Within r2SCAN meta-GGA, ZnGe(BO3)2 (R-3) is found to have a clamped-ion permittivity ε∞ computed with the r2SCAN functional of 3.47.
Tl2HgCdInTa3O14 (C2/c) was studied in r2SCAN meta-GGA, where its clamped-ion permittivity ε∞ computed with the r2SCAN functional equals 5.65.